| compound | symmetry | case | method | remark | result |
|---|---|---|---|---|---|
| tetragonal La<sub>2</sub>Cr<sub>2</sub>O<sub>3</sub>S<sub>2</sub> | I4/mmm, no. 139 | - | r²SCAN+SOC | not the ground state | net magnetization 0.9 Bohr magnetons per atom |
| Sn2Bi2Te4S | Cm | - | SevenNet-l3i5 (machine-learned potential) | doubtful: the cell and its end members may not have kept one structure | mixing enthalpy with respect to Cm Sn<sub>2</sub>Bi<sub>2</sub>Te<sub>5</sub> and Cm Sn<sub>2</sub>Bi<sub>2</sub>S<sub>5</sub> 23.71 meV atom⁻¹ |
| trigonal BaGe<sub>2</sub> | P-3m1, no. 164 | at the lattice parameters of BaSi<sub>2</sub> | GGA-PBEsol | without LO-TO splitting | highest optical phonon frequency at Γ 252 1/cm |
| cubic LaSrMg<sub>4</sub> | F-43m, no. 216 | - | MACE-MPA-0 (machine-learned potential) | - | longitudinal wave velocity of the polycrystalline aggregate 4.200 km/s; S-wave velocity of the polycrystalline material 2.503 km/s; Θ<sub>D</sub> (elastic) 266.2 K |
| monoclinic ordered CdSe<sub>0.25</sub>Te<sub>0.75</sub> | Pm, no. 6 | - | r²SCANh | - | theoretical band gap E<sub>g</sub> 1.4 eV |
| tetragonal VRu<sub>2</sub>Zn | P4/mmm, no. 123 | -1.5% [110] uniaxial strain | LDA | - | density of electronic states g(E) within roughly 0.2 eV on either side of the Fermi level 0.650 states/eV per atom; average Fermi velocity 3.669 10⁵ m/s; E<sub>strain</sub> 2.674 meV atom⁻¹; uniaxial stress (tension positive) -4.448 GPa |
| MnCo2AgN | P4/mmm | - | PET-OMat-S (machine-learned potential) | without LO-TO splitting | highest optical phonon frequency at Γ 514 1/cm |
| tetragonal EuAgTeF | P4/nmm, no. 129 | at the lattice parameters of EuAgSeF | HSE | - | minimum optical phonon frequency ω<sub>min</sub> at the Γ point (imaginary modes negative) 66.21 1/cm |
| Ag2ScF5 | Immm | at 3 GPa | PET-OMAD-S (machine-learned potential) | - | volume per atom 14 Å³/atom |
| hexagonal HgZnSSe | P6<sub>3</sub>mc, no. 186 | - | PET-OMat-S (machine-learned potential) | - | K<sub>0</sub> 52 GPa |
| rhombohedral ordered In<sub>0.8</sub>Al<sub>0.2</sub>N | R3m, no. 160 | -4.5% [1-100] uniaxial strain | HISS | - | theoretical direct gap E<sub>g</sub>,dir 1.647 eV; E<sub>strain</sub> 16.84 meV atom⁻¹; uniaxial stress (tension positive) -8.009 GPa |
| orthorhombic LaCo<sub>2</sub>PtAl<sub>2</sub> | Cccm, no. 66 | - | HSE | - | S-wave velocity of the polycrystalline material 3.030 km/s; Θ<sub>D</sub> (elastic) 396.7 K |
| cubic MgNbZn<sub>2</sub> | Fm-3m, no. 225 | - | BEEF-vdW | without LO-TO splitting | highest optical phonon frequency at Γ 251 1/cm |
| cubic CuS | F-43m, no. 216 | - | HSE | doubtful: it relaxed to a cell whose proportions differ from the given one's by over 8% | theoretical band gap E<sub>g</sub> 0.0 eV |
| tetragonal ordered Cs<sub>1.5</sub>Rb<sub>0.5</sub>Te | P-4m2, no. 115 | (001) in-plane biaxial strain of +0.75% | r²SCAN | - | volume per atom 59 Å³/atom |
| tetragonal ordered Cd<sub>0.6</sub>Zn<sub>0.4</sub>Te | I-4m2, no. 119 | - | Stillinger-Weber (force field) | - | stiffness matrix element C44 21.56 GPa; Poisson's ratio ν<sub>H</sub> in the Hill approximation 0.314; longitudinal wave velocity of the polycrystalline aggregate 3.547 km/s; S-wave velocity of the polycrystalline material 1.848 km/s; Θ<sub>D</sub> (elastic) 194.7 K |